tetragonal Ta8Co (I4/mmm) by r²SCAN → Ta 5d PDOS at EF (states/eV/Ta atom) 0.75, Co 3d PDOS at EF (states/eV/Co atom) 0.36
MgFe4Ge6 (I-42m) by r²SCAN → Fe 3d PDOS at EF (states/eV/Fe atom) 0.26, Ge 4s PDOS at EF (states/eV/Ge atom) 0.006, Ge 4p PDOS at EF (states/eV/Ge atom) 0.052
tetragonal Zr4NiAu (P4/mcc) by r²SCAN → Zr 4d PDOS at EF (states/eV/Zr atom) 1.02, Ni 3d PDOS at EF (states/eV/Ni atom) 0.33, Au 5d PDOS at EF (states/eV/Au atom) 0.087
hexagonal Y3CoIn3Ge2 (P-62m) by r²SCAN → Y 4d PDOS at EF (states/eV/Y atom) 0.40, Co 3d PDOS at EF (states/eV/Co atom) 0.31, In 5s PDOS at EF (states/eV/In atom) 0.014, In 5p PDOS at EF (states/eV/In atom) 0.10, Ge 4s PDOS at EF (states/eV/Ge atom) 0.009, Ge 4p PDOS at EF (states/eV/Ge atom) 0.073
CaPdZn (P-62m) by r²SCAN → Ca 3d PDOS at EF (states/eV/Ca atom) 0.28, Pd 4d PDOS at EF (states/eV/Pd atom) 0.093, Zn 3d PDOS at EF (states/eV/Zn atom) 0.005
Ta2Se2S (P21/m) by r²SCAN → Ta 5d PDOS at EF (states/eV/Ta atom) 0.62, Se 4p PDOS at EF (states/eV/Se atom) 0.15, S 3p PDOS at EF (states/eV/S atom) 0.078
monoclinic K5TeO6 (C2/m) by r²SCAN → Te 5s PDOS at EF (states/eV/Te atom) 0.00, Te 5p PDOS at EF (states/eV/Te atom) 0.001, O 2p PDOS at EF (states/eV/O atom) 1.44
Mn8Si (Fmm2) by r²SCAN → Mn 3d PDOS at EF (states/eV/Mn atom) 0.55, Si 3p PDOS at EF (states/eV/Si atom) 0.29
tetragonal CaSc3Zn4 (P4/mmm) by r²SCAN → Ca 3d PDOS at EF (states/eV/Ca atom) 0.52, Sc 3d PDOS at EF (states/eV/Sc atom) 1.06, Zn 3d PDOS at EF (states/eV/Zn atom) 0.014
tetragonal CaPt2ZnAl (I-4m2) by r²SCAN → Ca 3d PDOS at EF (states/eV/Ca atom) 0.24, Pt 5d PDOS at EF (states/eV/Pt atom) 0.20, Zn 3d PDOS at EF (states/eV/Zn atom) 0.010, Al 3p PDOS at EF (states/eV/Al atom) 0.47
Y5Te (P4/mmm) by r²SCAN → Y 4d PDOS at EF (states/eV/Y atom) 0.83, Te 5s PDOS at EF (states/eV/Te atom) 0.027, Te 5p PDOS at EF (states/eV/Te atom) 0.091
Y8RhPt5 (I-4) by r²SCAN → Y 4d PDOS at EF (states/eV/Y atom) 0.57, Rh 4d PDOS at EF (states/eV/Rh atom) 0.19, Pt 5d PDOS at EF (states/eV/Pt atom) 0.11
tetragonal Y2Ir4ZnSn3 (P-4m2) by r²SCAN → Y 4d PDOS at EF (states/eV/Y atom) 0.72, Ir 5d PDOS at EF (states/eV/Ir atom) 0.48, Zn 3d PDOS at EF (states/eV/Zn atom) 0.016, Sn 5s PDOS at EF (states/eV/Sn atom) 0.057, Sn 5p PDOS at EF (states/eV/Sn atom) 0.39
hexagonal Y2Ni3Zn (P6_3/mmc) by r²SCAN → Y 4d PDOS at EF (states/eV/Y atom) 0.59, Ni 3d PDOS at EF (states/eV/Ni atom) 0.42, Zn 3d PDOS at EF (states/eV/Zn atom) 0.012
monoclinic V5Mo2 (C2/m) by r²SCAN → V 3d PDOS at EF (states/eV/V atom) 1.18, Mo 4d PDOS at EF (states/eV/Mo atom) 0.50
orthorhombic PdCu2Zn8 (Imm2) by r²SCAN → Pd 4d PDOS at EF (states/eV/Pd atom) 0.14, Cu 3d PDOS at EF (states/eV/Cu atom) 0.074, Zn 3d PDOS at EF (states/eV/Zn atom) 0.006
rhombohedral CaY2Rh9 (R-3m) by r²SCAN → Ca 3d PDOS at EF (states/eV/Ca atom) 0.21, Y 4d PDOS at EF (states/eV/Y atom) 0.23, Rh 4d PDOS at EF (states/eV/Rh atom) 1.12
tetragonal Ag9Au2Sn (P4/mmm) by r²SCAN → Ag 4d PDOS at EF (states/eV/Ag atom) 0.045, Au 5d PDOS at EF (states/eV/Au atom) 0.065, Sn 5s PDOS at EF (states/eV/Sn atom) 0.089, Sn 5p PDOS at EF (states/eV/Sn atom) 0.67
triclinic TaPd4Cu5 (P-1) by r²SCAN → Ta 5d PDOS at EF (states/eV/Ta atom) 1.16, Pd 4d PDOS at EF (states/eV/Pd atom) 0.21, Cu 3d PDOS at EF (states/eV/Cu atom) 0.13
tetragonal La2AuGa12 (P4/nbm) by r²SCAN → La 5d PDOS at EF (states/eV/La atom) 0.41, La 4f PDOS at EF (states/eV/La atom) 0.14, Au 5d PDOS at EF (states/eV/Au atom) 0.069, Ga 4s PDOS at EF (states/eV/Ga atom) 0.061, Ga 4p PDOS at EF (states/eV/Ga atom) 0.17
PdAgAuIn (F-43m) by r²SCAN → Pd 4d PDOS at EF (states/eV/Pd atom) 0.24, Ag 4d PDOS at EF (states/eV/Ag atom) 0.059, Au 5d PDOS at EF (states/eV/Au atom) 0.079, In 5s PDOS at EF (states/eV/In atom) 0.10, In 5p PDOS at EF (states/eV/In atom) 0.45
monoclinic Ni8In2Sb (C2/m) by r²SCAN → Ni 3d PDOS at EF (states/eV/Ni atom) 0.91, In 5s PDOS at EF (states/eV/In atom) 0.062, In 5p PDOS at EF (states/eV/In atom) 0.28, Sb 5s PDOS at EF (states/eV/Sb atom) 0.087, Sb 5p PDOS at EF (states/eV/Sb atom) 0.33
monoclinic Co2Ni2Ir5 (C2/m) by r²SCAN → Co 3d PDOS at EF (states/eV/Co atom) 1.06, Ni 3d PDOS at EF (states/eV/Ni atom) 0.88, Ir 5d PDOS at EF (states/eV/Ir atom) 0.94
MnCu5In2 (P4/mmm) by r²SCAN → Mn 3d PDOS at EF (states/eV/Mn atom) 0.40, Cu 3d PDOS at EF (states/eV/Cu atom) 0.070, In 5s PDOS at EF (states/eV/In atom) 0.050, In 5p PDOS at EF (states/eV/In atom) 0.35